Simulation summary

beta-N4Si3, gadolinium-for-silicon substitution | r²SCAN | r_min(Gd–N), charge state q = -3: 2.14 Å | Gd off-site displacement, q = -3: 0.26 Å